Calculated properties

Crystal  System  Theory  Remark  Result
wurtzite AlN:B with 16.7% cation substitution and B columns running along the c axis  stress-free, Al40B8N48 cell  HSE06 hybrid DFT  the same calculation in r2SCAN+rVV10 missed its lab check  optical permittivity perpendicular to c 4.25; optical permittivity along c 4.42
reaction Rh(C2H4)2(acac)(g) + 3/4 CH3OH(g) → Rh(s) + 2 C2H4(g) + 3/2 C2H2(g) + 11/4 CO(g) + 7/2 H2(g)  acac: acetylacetonate  optB88-vdW//rev-vdW-DF2  this method missed its lab check, putting depositions too far uphill  electronic reaction energy 7.81 eV; reaction free energy with each gas at 1 bar (200 °C) 1.17 eV; reaction free energy with each gas at 1 bar (300 °C) 0.02 eV; reaction free energy with each gas at 1 bar (400 °C) -1.13 eV
the reaction CH3NCH2CHN(CH2)CH3* → CH3NCH2CH* + CH3NCH2* on Ni/Si-terminated NiSi(111)  -  rev-vdW-DF2  this method missed its lab check  activation barrier from the adsorbed reactant 0.95 eV
the gas-phase dissociative electron attachment e⁻ + SiCl3(NHtBu) → SiCl3 + NHtBu⁻  -  r²SCAN-D4//ωB97X-D3(BJ)  not checked against measurements  thermochemical threshold energy at 0 K 3.49 eV
gas-phase dissociative electron attachment e⁻ + Y(MeCp)3 → Y(MeCp)2⁻ + MeCp  -  B2GP-PLYP-D3(BJ)//ωB97X-D3(BJ)  not checked against measurements  thermochemical threshold energy at 0 K 3.91 eV
an NbOI2-type monolayer of NbOCl2  at +2% biaxial strain, relaxed from a polar start  PBEsol with spin-orbit coupling  not checked against measurements  valence band maximum relative to the vacuum above (at X) -5.888 eV; conduction band minimum relative to the vacuum above (at Y) -4.970 eV
clean W(110) surface  tetrakis(ethylmethylamido)hafnium adsorbed on a full inhibitor layer of pyridine (bound by pyridine → C5H4N* + ½ H2; 4.7 per nm²), less one molecule per cell,, 1.48 nm² cell  r²SCAN+rVV10  not checked against measurements  molecular adsorption energy (negative if bound) -1.14 eV
Si(100)-(2×1) surface with every surface dimer terminated by one H per atom  etch step (*Si)2(*SiH)SiH + HBr(g) → (*Si)2(*SiH)SiBr + H2(g) (HBr replacing H), 1.18 nm² cell  transition-state theory on ωB97M-V//r²SCAN+rVV10 with a CCSD(T) cluster correction  r2SCAN+rVV10 missed its lab check on barriers  log10 of the rate of crossing the barrier in s⁻¹ (from the gas at 1 Torr, per free site, 25 °C) -17.1; log10 of the rate of crossing the barrier in s⁻¹ (from the gas at 1 Torr, per free site, 250 °C) -8.4; log10 of the rate of crossing the barrier in s⁻¹ (from the gas at 1 Torr, per free site, 600 °C) -3.7; log10 of the rate constant of crossing the barrier in s⁻¹ (from the adsorbed state, 25 °C) -10.5; log10 of the rate constant of crossing the barrier in s⁻¹ (from the adsorbed state, 250 °C) -0.7